DFT results

## Ca1 O4 Rh2 (Fd-3m), +4.5% shear strain between [001] and [110]
DFT-PBE results
remark: doubtful
average electron effective mass: 1.33 m0

## Se3 Te1 Zn4 (Cm), +3% uniaxial strain along [010], other dimensions held
DFT-PBE results
⟨dNN⟩: 2.518 Å
shortest Te–neighbor distance in the first coordination shell: 2.650 Å
maximum distance from Te to its first-shell neighbors: 2.666 Å

## As1 Co1 Ru1 (Pnma)
DFT-PBE results
max. atomic spin moment ms: 0.620 μ_B

## Cu1 Sn1 (P6_3/mmc), on the lattice of AuSn
DFT-PBEsol results
⟨dNN⟩: 2.816 Å
Cu-site bond length averaged over the 8 nearest neighbours: 2.838 Å

## La2 Ni1 O6 Ru1 (P4/mmm)
DFT-PBEsol results
density of states within about 0.2 eV of the Fermi energy: 0.509 states/eV per atom
spin polarization near EF: 4.54 %

## zinc-blende AlP (F-43m)
DFT (r2SCAN) results
hole effective mass (harmonic mean over directions): 0.366 m0

## C1 Nb1 Ta1 (P-3m1)
DFT (LDA) results
formation enthalpy: -0.60 eV/atom

## Ir1 S1 Sb1 (Pca2_1)
SCAN results
calculated E_gap: 1.11 eV